Computed values

GGA-PBE gives ordered Mg₀.₂₅Cd₀.₇₅O [Pm-3m] (remark: doubtful: the cell and its end members may not have kept one structure) an energy relative to the composition-weighted average of MgO and CdO in their Fm-3m forms of 88.30 meV atom⁻¹.
r²SCAN gives ordered Mg₀.₅Cd₀.₅O [P4/mmm] (remark: doubtful: it includes the strain energy of another functional's geometry) an energy relative to the composition-weighted average of MgO and CdO in their Fm-3m forms of 166.5 meV atom⁻¹.